DFT results

formula  space group  theory  result
BaZnMo2O8  P-3m1  r²SCAN shifted to the HSE06 gap  RI at 589 nm (polarization ⊥ c) 1.93; n (E ∥ c, λ = 589 nm) 1.91
Zr3Zn2O  P4_132  r²SCAN  number of electrons in occupied 4d states per Zr atom 3.2; barycentre of the filled part of the Zr 4d band referenced to the Fermi energy -1.78 eV; number of electrons in occupied 3d states per Zn atom 9.9; barycentre of the filled part of the Zn 3d band referenced to the Fermi energy -7.07 eV; number of electrons in occupied 2p states per O atom 4.8; barycentre of the filled part of the O 2p band referenced to the Fermi energy -6.76 eV
Ba2Cd(OH)6  P2_1/c  r²SCAN shifted to the HSE06 gap  photon energy at which the direct absorption coefficient reaches 1 μm⁻¹ 5.61 eV; calculated offset of the absorption onset above the band gap 0.71 eV; photon energy at which the direct absorption coefficient reaches 10 μm⁻¹ 6.37 eV; direct-transition absorption coefficient α(589 nm) 0.00 per μm; limiting efficiency of a 0.5-micrometre-thick solar cell based on the direct absorption spectrum 0.0 %
La12Ni2Ir5  C2/m  r²SCAN  intraband plasma frequency 1.79 eV; Fermi-surface rms average of vF 2.14 ×10⁵ m/s; product of resistivity and mean free path 35.5 ×10⁻¹⁶ Ω m²; lowest Drude plasma frequency 1.58 eV; maximum plasma frequency 2.00 eV; product of bulk resistivity and mean free path (ρ0λ) along the optimal axis 29.6 ×10⁻¹⁶ Ω m²
Rb2Ag2GeS4  C2/c  r²SCAN+rVV10  46 component of the elastic stiffness tensor in Voigt notation -0.2 GPa
AmSb5O12  R-3m  r²SCAN  CBM effective mass 25.00 m0
CaAg2Zn9  R-3m  r²SCAN  reflectance at 450 nm 68 %; reflectance at 550 nm 63 %; reflectance at 633 nm 63 %; reflectance at 650 nm 63 %
Na3Cr3GeO8  R-3m  r²SCAN+U  number of electrons in occupied 2p states per O atom 5.1; band center ε_2p − E_VBM of occupied O states -3.28 eV